{"formula": "BAl3P2As2", "sg": "Pmm2", "xc": "LAK", "remark": "doubtful: it includes the strain energy of another functional's geometry", "formation energy [eV/atom]": -0.39}
{"formula": "sodium tin bromide (NaSnBr3)", "sg": "Cmc2_1", "xc": "LDA", "remark": "doubtful: it includes the strain energy of another functional's geometry", "formation energy [eV/atom]": -1.30}
{"formula": "Ru2CO", "sg": "R3m", "xc": "r2SCAN", "formation energy [eV/atom]": 0.10}
{"formula": "PtCd2In", "sg": "P4/mmm", "xc": "LDA", "remark": "doubtful: it includes the strain energy of another functional's geometry", "formation energy [eV/atom]": -0.15}
{"formula": "BaCaCu2Si2", "sg": "P-3m1", "xc": "MACE-MPA-0 (machine-learned potential)", "formation energy [eV/atom]": -0.33}
{"formula": "TiTa3C2P2", "sg": "P3m1", "xc": "PBEsol", "formation energy [eV/atom]": -0.96}
{"formula": "HfZr3Ag8", "sg": "Immm", "xc": "HSE06", "formation energy [eV/atom]": -0.01}
{"formula": "Nb2B", "sg": "R-3m", "xc": "PET-OMAD-S (machine-learned potential)", "formation energy [eV/atom]": -0.30}
{"formula": "Li3AgAu2At6", "sg": "P31m", "xc": "HSE06", "formation energy [eV/atom]": -0.87}
{"formula": "CsH2I", "sg": "Pmmn", "xc": "PET-MAD-S 1.6+D3(BJ) (machine-learned potential)", "formation energy [eV/atom]": -0.96}
{"formula": "AuPdIn2", "sg": "Pm", "xc": "N12", "formation energy [eV/atom]": -0.33}
{"formula": "LuHfZr2", "sg": "Cmmm", "xc": "r2SCAN", "formation energy [eV/atom]": 0.10}
{"formula": "Eu4Sb2O", "sg": "I4/mmm", "xc": "PBEsol", "formation energy [eV/atom]": -1.67}
{"formula": "Zr2MoCu", "sg": "Fm-3m", "xc": "PET-OMAD-S (machine-learned potential)", "formation energy [eV/atom]": -0.09}
{"formula": "Na2TeF6", "sg": "P-31m", "xc": "RPA@r²SCAN", "formation energy [eV/atom]": -2.46}
{"formula": "NaH", "sg": "Fm-3m", "xc": "PBEsol", "formation energy [eV/atom]": -0.22, "experiment": "formation enthalpy -56.275 kJ/mol (298.15 K)"}
{"formula": "Ra2YPO6", "sg": "Fm-3m", "xc": "BEEF-vdW", "formation energy [eV/atom]": -2.70}
{"formula": "In5P3Sb2", "sg": "I-4m2", "xc": "PBEsol", "formation energy [eV/atom]": -0.10}
{"formula": "SrAg2PbGe", "sg": "Imm2", "xc": "MS-B86bl", "remark": "doubtful: it includes the strain energy of another functional's geometry", "formation energy [eV/atom]": -0.28}
{"formula": "I8BrCl3", "sg": "P1", "xc": "PET-OMAD-S+D3(BJ) (machine-learned potential)", "formation energy [eV/atom]": -0.50}
{"formula": "NiAgIn4", "sg": "P4/mmm", "xc": "r²SCAN+rVV10", "formation energy [eV/atom]": -0.12}
{"formula": "ZrNb3Al2C2", "sg": "P3m1", "xc": "vdW-DF2", "formation energy [eV/atom]": -0.57}
{"formula": "Cs3RbPd2Se4", "sg": "C2", "xc": "r²SCAN+rVV10", "remark": "doubtful: it includes the strain energy of another functional's geometry", "formation energy [eV/atom]": -1.06}
{"formula": "HfZrTa4", "sg": "F-43m", "xc": "PBEsol", "formation energy [eV/atom]": 0.08}
{"formula": "Cd2Hg2SSe2Te", "sg": "C2", "xc": "LAK", "remark": "doubtful: it includes the strain energy of another functional's geometry", "formation energy [eV/atom]": -0.40}
{"formula": "GaAl3P3As", "sg": "Amm2", "xc": "MACE-MPA-0 (machine-learned potential)", "formation energy [eV/atom]": -0.55}
{"formula": "In3Sn2PbSb3", "sg": "R3", "xc": "MACE-MPA-0 (machine-learned potential)", "formation energy [eV/atom]": 0.01}
{"formula": "Zn5S4Te", "sg": "I-4", "xc": "PET-OMat-S+D3(BJ) (machine-learned potential)", "formation energy [eV/atom]": -0.75}
{"formula": "WRu2Ir", "sg": "Ama2", "xc": "r²SCAN+SOC", "formation energy [eV/atom]": -0.22}
{"formula": "LaPtGe2Si", "sg": "I4mm", "xc": "r2SCAN", "formation energy [eV/atom]": -0.82}
{"formula": "InAlS2", "sg": "C2/c", "xc": "SCAN", "remark": "doubtful: it includes the strain energy of another functional's geometry", "formation energy [eV/atom]": -0.99}
{"formula": "SrBa2Br5Cl", "sg": "Cm", "xc": "r²SCAN+rVV10", "formation energy [eV/atom]": -2.74}